Computed values

- molybdenum rhenium telluride MoReTe4 in P-6m2, #187: DFT (LDA) DOS near E_F (about ±0.2 eV) 0.668 states/eV per atom, maximum site-projected spin moment 0.000 μB
- Ru7Cu in P4/mmm: vdW-DF DOS near E_F (about ±0.2 eV) 1.742 states/eV per atom
- ordered Si0.5Ge0.25Sn0.25 in P3m1, #156, uniaxial strain ∥ [1-100]: -0.75%: DFT-PBE DOS near E_F (about ±0.2 eV) 0.112 states/eV per atom
- copper gold oxide CuAuO2 in R-3m, #166: DFT-PBEsol (remark: doubtful: the run may have ended in a false, metastable or unconverged electronic or spin state) DOS near E_F (about ±0.2 eV) 0.863 states/eV per atom, average v_F 2.804 10⁵ m/s, maximum site-projected spin moment 0.004 μB
- ordered Hf0.25Zr0.75C in C2/m, #12, ε_biax = -3% in the (010) plane: DFT-PBEsol DOS near E_F (about ±0.2 eV) 0.145 states/eV per atom
- Pb2TiNbO6 in Pmm2: rev-vdW-DF2 DOS near E_F (about ±0.2 eV) 0.255 states/eV per atom
- Ta6AgAl intermetallic in Pm-3, #200: DFT-PBE DOS near E_F (about ±0.2 eV) 1.351 states/eV per atom
- VCo2Ge in Fm-3m, at 8 GPa: DFT-PBEsol DOS near E_F (about ±0.2 eV) 1.248 states/eV per atom, average v_F 1.663 10⁵ m/s, spin polarization around the Fermi energy 10.66 %, maximum site-projected spin moment 0.921 μB
- PtNiGeSi in P2_1/m, #11, uniaxial strain ∥ [100]: +3%: DFT-PBE DOS near E_F (about ±0.2 eV) 0.361 states/eV per atom, E_strained − E_unstrained 6.255 meV atom⁻¹, longitudinal stress in uniaxial tension (+) or compression (−) 4.675 GPa
- dhcp Co in P63/mmc: vdW-DF-cx DOS near E_F (about ±0.2 eV) 0.912 states/eV per atom, average v_F 3.226 10⁵ m/s, spin polarization around the Fermi energy -63.28 %, maximum site-projected spin moment 1.601 μB; vs experiment: Co (phase not stated): ordered moment 1.71 μB (for Co, spin moment, 3d plus 4s, neutron diffraction)
- titanium bismuth iron oxide TiBiFe2O6 in R3, #146, ε_biax = -1% in the (0001) plane: DFT-PBEsol DOS near E_F (about ±0.2 eV) 0.776 states/eV per atom, spin polarization around the Fermi energy 14.82 %, maximum site-projected spin moment 3.532 μB, E_strained − E_unstrained 1.832 meV atom⁻¹, half-trace of the in-plane stress tensor (compression negative) -2.514 GPa
- rock-salt LaAs, uniaxial strain ∥ [110]: +1.5%: PBE+D3(BJ) (remark: doubtful) DOS near E_F (about ±0.2 eV) 0.103 states/eV per atom
- ZnSiN2 in P-6m2, #187: PBE+D3(BJ) DOS near E_F (about ±0.2 eV) 0.273 states/eV per atom
- ordered Zr0.5Ti0.5Ge in Pmma, #51, +3% shear deformation between [010] and [001]: DFT-PBEsol DOS near E_F (about ±0.2 eV) 0.493 states/eV per atom, E_strained − E_unstrained 1.729 meV atom⁻¹, shear stress 0.982 GPa
- La2AsO2 in I4/mmm: r²SCAN+rVV10 DOS near E_F (about ±0.2 eV) 0.220 states/eV per atom
- WGeSi in Cmcm, #63: WC (remark: doubtful) DOS near E_F (about ±0.2 eV) 0.153 states/eV per atom